monoclinic ordered In₀.₅Ga₀.₅N (Cm, No. 8) ((010) plane strained biaxially by -1.2%) was studied in GFN1-xTB (tight binding), where its strain energy equals 2.203 meV atom⁻¹ and its avg. in-plane stress (+ = tension) equals -1.972 GPa.